First-principles data

In2ScN3 (space group P3m1, No. 156) was studied in DFT (PBEsol), where its VRH shear modulus G equals 48.29 GPa, its E_Hill equals 129.9 GPa, its elastic constant C11 equals 230.0 GPa, its elastic constant C12 equals 110.3 GPa and its elastic constant C13 equals 87.40 GPa.
A Hf dopant on a Ca site (8-fold site) in Ag5MgCa4 (space group P4/mmm, No. 123) (1 in 16) was studied in vdW-DF2 (remark: doubtful: it includes the strain energy of another functional's geometry), where its energy of substitution equals 1.89 eV.
Within r2SCAN+D3(BJ), AuAgCs2Cl4F2 (space group Fmmm, No. 69) (remark: doubtful: it includes the strain energy of another functional's geometry) is found to have an enthalpy of mixing ΔH_mix from the I4/mmm end members Cs2AgAuF6 and Cs2AgAuCl6 of 28.99 meV/atom.
Within DFT (PBEsol), the (11-20) surface of NiAs-type ScTe (space group P63/mmc) (6.1 Å film) is found to have a density of states N(E) averaged over approximately EF ± 0.2 eV of 0.823 states/eV per atom.
A Mg dopant on a Mo site (15-fold site) in pentamolybdenum trisilicide (Mo5Si3) (space group C2/c, No. 15) (1 in 20) was studied in r2SCAN meta-GGA, where its a-axis length equals 10.82 Å, its length of lattice vector b equals 9.650 Å, its c lattice constant equals 4.917 Å, its doped-site bond distance d_avg, averaged over the 15 nearest neighbours equals 2.893 Å and its relative variation of the volume per atom equals 0.591 %.
Within HSE06 hybrid DFT, a (11-20)-oriented TlRbS surface (space group P3m1, No. 156) (8.6 Å film) is found to have a CBM depth below vacuum of 1.56 eV.
A neutral Co-on-Ir antisite in IrCo3Ni4 (space group C2/m) (32-atom cell, from the pure elements) was studied in optPBE-vdW (remark: doubtful: it includes the strain energy of another functional's geometry), where its defect formation energy equals -0.60 eV.
An As dopant on a Se site in Pb4SSe2Te (space group Cmmm, No. 65) (1 in 8) was studied in r2SCAN+rVV10+SOC (remark: doubtful: it includes the strain energy of another functional's geometry), where its energy of substitution equals 1.62 eV.
Within rSCAN, a neutral Ga vacancy (site 3 of 3) in Nb2Ga3Al3 (space group P-4m2) (32-atom cell, from the pure elements) (remark: doubtful: it includes the strain energy of another functional's geometry) is found to have a defect formation energy of 2.34 eV.
A Li dopant on an Ag site in Ag2YLa (space group Fm-3m, No. 225) (1 in 16) was studied in HSE06 hybrid DFT, where its energy of substitution equals 0.66 eV.
Within PBEsol+DMFT, a (001)-oriented PtCo surface (space group P4/nmm, No. 129) (7.2 Å film) is found to have a calculated band gap of 0.00 eV. In the lab, bulk PtCo (P4/mmm) shows a band gap of 0 eV (metallic, no gap).
A Bi dopant on a Nb site (site 1 of 3) in Nb6CN5 (space group P-6m2, No. 187) (1 in 24) was studied in AM05 (remark: doubtful: it includes the strain energy of another functional's geometry), where its energy of substitution equals 6.20 eV.
Within r2SCAN meta-GGA, BaCuAlSi2 (space group I-4m2) is found to have an a-axis length of 4.387 Å and a c lattice constant of 10.31 Å.
A neutral Si monovacancy in Ga2BaSi2 (space group Cmcm, No. 63) (30-atom cell) was studied in HSE06 hybrid DFT, where its density of states N(E) averaged over approximately EF ± 0.4 eV equals 0.216 states/eV per atom.
Sn8Ni4Pt3Pd (space group I4mm, No. 107) was studied in vdW-DF2, where its density of states N(E) averaged over approximately EF ± 0.4 eV equals 0.484 states/eV per atom.
A neutral Rh-on-Y antisite defect in RhYF6 (space group R-3, No. 148) (32-atom cell) was studied in r2SCAN meta-GGA, where its mean outward relaxation of the nearest neighbours around the defect equals -0.137 Å and its largest host-atom relaxation distance equals 0.173 Å.